Simulation summary

| Formula | Symmetry | Method | Mean distance from the K site to its 9 nearest neighbours [Å] |
|---|---|---|---|
| KI2 (potassium iodide) | C2/m | PBEsol | 3.839 |